DFT results

## initially bare amorphous HfO2, after replacing 0.8 O per nm² by 2 Cl each, 1.20 nm² cell
HSE06//r²SCAN+rVV10 results
remark: one patch of a glass that a learned potential made
shift of the vacuum level from the unmodified surface, relative to the potential deep in the slab: 0.52 eV